DFT results

Q: What does r²SCAN with HSE06 band edges give for In-site Mo (Mo_In) in InAl7N8 [Cm, no. 8] (ordered compound, μ_i set to the pure elements) (remark: not checked against measurements)?
A: The energy of defect formation with the Fermi level at the gap centre is 0.45 eV and the most stable charge state with the Fermi level at midgap is 1 e.

Task: estimate the rev-vdW-DF2 with HSE06 band edges result for S-site Cl (Cl_S) in 1T-HfS2 [P-3m1, no. 164] (chemical potentials referenced to the elemental phases) (remark: not checked against measurements).
Answer: energy of defect formation with the Fermi level at the gap centre -0.82 eV and most stable charge state with the Fermi level at midgap 1 e

Q: What does rev-vdW-DF2 with HSE06 band edges give for interstitial Na (Na_i) in wurtzite CdS (chemical potentials referenced to the elemental phases) (remark: a lower state may be missing; not checked against measurements)?
A: The energy of defect formation with the Fermi level at the gap centre is -1.18 eV and the most stable charge state with the Fermi level at midgap is 1 e.

Q: What does rev-vdW-DF2 with HSE06 band edges give for Zn-site Re (Re_Zn) in ZnInGaO4 [R3m, no. 160] (chemical potentials referenced to the elemental phases) (remark: an unsure finite-size correction; not checked against measurements)?
A: The energy of defect formation with the Fermi level at the gap centre is 0.13 eV and the most stable charge state with the Fermi level at midgap is 3 e.

Q: What does r²SCAN with HSE06 band edges give for C-site Mo (Mo_C) in 3C-SiC [F-43m, no. 216] (chemical potentials referenced to the elemental phases) (remark: not converged with the cell's size; not checked against measurements)?
A: The energy of defect formation with the Fermi level at the gap centre is 7.30 eV and the most stable charge state with the Fermi level at midgap is 2 e.

Task: estimate the rev-vdW-DF2 with HSE06 band edges result for Pb on Hf's site in HfZrO4 [Cmmm] (with the pure elements as reservoirs) (remark: not checked against measurements).
Answer: energy of defect formation with the Fermi level at the gap centre 8.36 eV and most stable charge state with the Fermi level at midgap 0.00 e

Q: What does DFT-HSE06 give for Pb-site As (As_Pb) in tetragonal perovskite PbTiO3 (chemical potentials referenced to the elemental phases) (remark: not checked against measurements)?
A: The energy of defect formation with the Fermi level at the gap centre is 0.65 eV, the most stable charge state with the Fermi level at midgap is 1 e, the defect formation energy at the valence band maximum (q = +1) is -0.92 eV and the defect formation energy at the valence band maximum (q = 0) is 1.84 eV.

Q: What does rev-vdW-DF2 with HSE06 band edges give for interstitial B (B_i) in FeSi-type RuSi (chemical potentials referenced to the elemental phases) (remark: an unsure finite-size correction; a lower state may be missing; not checked against measurements)?
A: The energy of defect formation with the Fermi level at the gap centre is 2.54 eV and the most stable charge state with the Fermi level at midgap is 3 e.

Q: What does r²SCAN+rVV10 with HSE06 band edges give for interstitial B in 2H-MoS2 [P63/mmc] (with the pure elements as reservoirs) (remark: a lower state may be missing; not checked against measurements)?
A: The energy of defect formation with the Fermi level at the gap centre is 3.40 eV and the most stable charge state with the Fermi level at midgap is -1 e.

Q: What does r²SCAN with HSE06 band edges give for Ta-site B (B_Ta) in B-Ta2O5 [C2/c, no. 15] (chemical potentials referenced to the elemental phases) (remark: not checked against measurements)?
A: The energy of defect formation with the Fermi level at the gap centre is 5.30 eV and the most stable charge state with the Fermi level at midgap is -2 e.

Task: estimate the DFT-HSE06 result for Al-site Pt (Pt_Al) in GaAl7N8 [Cm, no. 8] (atomically ordered alloy, substitution at the 2a Wyckoff site, 4 neighbouring N atoms, average site–N distance 1.90 Å, atoms exchanged with the pure elements) (remark: a hybrid suits this metal reservoir poorly; not checked against measurements).
Answer: energy of defect formation with the Fermi level at the gap centre 7.64 eV, most stable charge state with the Fermi level at midgap 0.00 e, defect formation energy at the valence band maximum (q = +2) 5.70 eV, defect formation energy at the valence band maximum (q = +1) 6.18 eV, defect formation energy at the valence band maximum (q = 0) 7.64 eV and defect formation energy at the valence band maximum (q = -1) 10.40 eV

Q: What does DFT-HSE06 give for interstitial Pt (Pt_i) in 2H-WSe2 (chemical potentials referenced to the elemental phases) (remark: a lower state may be missing; a hybrid suits this metal reservoir poorly; not checked against measurements)?
A: The energy of defect formation with the Fermi level at the gap centre is 2.02 eV, the most stable charge state with the Fermi level at midgap is 0.00 e and the defect formation energy at the valence band maximum (q = 0) is 2.02 eV.

Q: What does r²SCAN+rVV10 with HSE06 band edges give for interstitial C (C_i) in Ge4Se3S [P-1, no. 2] (ordered compound, μ_i set to the pure elements) (remark: a lower state may be missing; not checked against measurements)?
A: The energy of defect formation with the Fermi level at the gap centre is 2.87 eV and the most stable charge state with the Fermi level at midgap is -2 e.

Q: What does rev-vdW-DF2 with HSE06 band edges give for interstitial Ru in zinc-blende GaAs [F-43m] (with the pure elements as reservoirs) (remark: a lower state may be missing; not checked against measurements)?
A: The energy of defect formation with the Fermi level at the gap centre is 3.11 eV and the most stable charge state with the Fermi level at midgap is 1 e.

Q: What does DFT-HSE06 give for interstitial C (C_i) in cubic BN (chemical potentials referenced to the elemental phases) (remark: a lower state may be missing; not checked against measurements)?
A: The energy of defect formation with the Fermi level at the gap centre is 10.73 eV, the most stable charge state with the Fermi level at midgap is 0.00 e, the defect formation energy at the valence band maximum (q = +2) is 7.26 eV, the defect formation energy at the valence band maximum (q = +1) is 8.34 eV, the defect formation energy at the valence band maximum (q = 0) is 10.73 eV and the defect formation energy at the valence band maximum (q = -1) is 14.87 eV.

Q: What does r²SCAN with HSE06 band edges give for Ti-site B (B_Ti) in tetragonal BaTiO3 (chemical potentials referenced to the elemental phases) (remark: the perfect host is probably unstable at 0 K; not checked against measurements)?
A: The energy of defect formation with the Fermi level at the gap centre is 4.63 eV and the most stable charge state with the Fermi level at midgap is -1 e.

Q: What does rev-vdW-DF2 with HSE06 band edges give for Ge-site Ru (Ru_Ge) in alpha-quartz GeO2 (chemical potentials referenced to the elemental phases) (remark: not checked against measurements)?
A: The energy of defect formation with the Fermi level at the gap centre is 4.00 eV and the most stable charge state with the Fermi level at midgap is 1 e.

Task: estimate the DFT-HSE06 result for interstitial Si in zinc-blende AlAs [F-43m] (with the pure elements as reservoirs) (remark: a lower state may be missing; not checked against measurements).
Answer: energy of defect formation with the Fermi level at the gap centre 3.88 eV, most stable charge state with the Fermi level at midgap 2 e, defect formation energy at the valence band maximum (q = +2) 1.79 eV, defect formation energy at the valence band maximum (q = 0) 4.33 eV and defect formation energy at the valence band maximum (q = -1) 6.33 eV

Q: What does DFT-HSE06 give for Si-site Mn (Mn_Si) in beta-Si3N4 (chemical potentials referenced to the elemental phases) (remark: a hybrid suits this metal reservoir poorly; not checked against measurements)?
A: The energy of defect formation with the Fermi level at the gap centre is 2.68 eV, the most stable charge state with the Fermi level at midgap is -1 e, the defect formation energy at the valence band maximum (q = +1) is 3.45 eV, the defect formation energy at the valence band maximum (q = 0) is 4.07 eV, the defect formation energy at the valence band maximum (q = -1) is 5.57 eV and the defect formation energy at the valence band maximum (q = -2) is 8.45 eV.

Task: estimate the DFT-HSE06 result for Hf-site Sn (Sn_Hf) in HfO2 [P4_2/nmc, no. 137] (chemical potentials referenced to the elemental phases) (remark: a hybrid suits this metal reservoir poorly; not checked against measurements).
Answer: energy of defect formation with the Fermi level at the gap centre 6.27 eV, most stable charge state with the Fermi level at midgap 0.00 e, defect formation energy at the valence band maximum (q = 0) 6.27 eV and defect formation energy at the valence band maximum (q = -2) 15.09 eV

Task: estimate the DFT-HSE06 result for interstitial As (As_i) in anosovite-type Ta3N5 (chemical potentials referenced to the elemental phases) (remark: a lower state may be missing; not checked against measurements).
Answer: energy of defect formation with the Fermi level at the gap centre 1.08 eV, most stable charge state with the Fermi level at midgap 3 e, defect formation energy at the valence band maximum (q = +3) -2.32 eV, defect formation energy at the valence band maximum (q = +1) 1.19 eV and defect formation energy at the valence band maximum (q = -1) 5.48 eV

Q: What does r²SCAN+rVV10 with HSE06 band edges give for interstitial B (B_i) in GeAsSe [Pnna, no. 52] (chemical potentials referenced to the elemental phases) (remark: a lower state may be missing; the guest may have taken a host atom's site; not checked against measurements)?
A: The energy of defect formation with the Fermi level at the gap centre is 2.09 eV and the most stable charge state with the Fermi level at midgap is 1 e.

Task: estimate the DFT-HSE06 result for Cd-site Al (Al_Cd) in wurtzite CdSe [P6_3mc, no. 186] (chemical potentials referenced to the elemental phases) (remark: not checked against measurements).
Answer: energy of defect formation with the Fermi level at the gap centre -1.06 eV, most stable charge state with the Fermi level at midgap 1 e and defect formation energy at the valence band maximum (q = +1) -1.85 eV

Task: estimate the r²SCAN with HSE06 band edges result for La-site Er (Er_La) in A-type La2O3 (chemical potentials referenced to the elemental phases) (remark: the guest's 4f shell is frozen; not checked against measurements).
Answer: energy of defect formation with the Fermi level at the gap centre 0.03 eV and most stable charge state with the Fermi level at midgap 0.00 e

Q: What does r²SCAN with HSE06 band edges give for interstitial As (As_i) in B4C [Cm, no. 8] (chemical potentials referenced to the elemental phases) (remark: a lower state may be missing; the guest may have taken a host atom's site; not checked against measurements)?
A: The energy of defect formation with the Fermi level at the gap centre is 8.49 eV and the most stable charge state with the Fermi level at midgap is 1 e.

Q: What does DFT-HSE06 give for Ga-site Si (Si_Ga) in wurtzite GaN (chemical potentials referenced to the elemental phases) (remark: not checked against measurements)?
A: The energy of defect formation with the Fermi level at the gap centre is -1.78 eV, the most stable charge state with the Fermi level at midgap is 1 e and the defect formation energy at the valence band maximum (q = +1) is -3.39 eV.

Q: What does r²SCAN with HSE06 band edges give for Y-site Pd (Pd_Y) in C-type Y2O3 (site 8a, first shell 6 × O at 2.28 Å on average, in the dopant's best-case growth limit, with Pd at -0.11 eV and Y at -8.04 eV versus their elemental reference phases) (remark: not checked against measurements)?
A: The energy of defect formation with the Fermi level at the gap centre is 1.43 eV.

Task: estimate the rev-vdW-DF2 with HSE06 band edges result for Zn-site Fe (Fe_Zn) in ZnTe [F-43m, no. 216] (chemical potentials referenced to the elemental phases) (remark: not checked against measurements).
Answer: energy of defect formation with the Fermi level at the gap centre 1.61 eV and most stable charge state with the Fermi level at midgap 0.00 e

Task: estimate the rev-vdW-DF2 with HSE06 band edges result for interstitial Cr (Cr_i) in As2Se3 [C2/m, no. 12] (chemical potentials referenced to the elemental phases) (remark: a lower state may be missing; not checked against measurements).
Answer: energy of defect formation with the Fermi level at the gap centre 0.38 eV and most stable charge state with the Fermi level at midgap 2 e

Task: estimate the DFT-HSE06 result for Zr-site Be (Be_Zr) in polar orthorhombic ZrO2 (chemical potentials referenced to the elemental phases) (remark: a hybrid suits this metal reservoir poorly; not checked against measurements).
Answer: energy of defect formation with the Fermi level at the gap centre 5.68 eV, most stable charge state with the Fermi level at midgap -2 e, defect formation energy at the valence band maximum (q = 0) 8.00 eV and defect formation energy at the valence band maximum (q = -2) 11.21 eV

Task: estimate the DFT-HSE06 result for a substitutional B atom (B_C) in diamond (C) (chemical potentials referenced to the elemental phases) (remark: not checked against measurements).
Answer: energy of defect formation with the Fermi level at the gap centre -0.64 eV, most stable charge state with the Fermi level at midgap -1 e, defect formation energy at the valence band maximum (q = 0) 1.60 eV and defect formation energy at the valence band maximum (q = -1) 2.01 eV

Q: What does r²SCAN with HSE06 band edges give for Cr on Al's site in YAl3N4 [Cm] (an ordered alloy, on the 2a site with 4 N neighbours at a mean 1.95 Å, with the pure elements as reservoirs) (remark: not checked against measurements)?
A: The energy of defect formation with the Fermi level at the gap centre is 2.16 eV and the most stable charge state with the Fermi level at midgap is 1 e.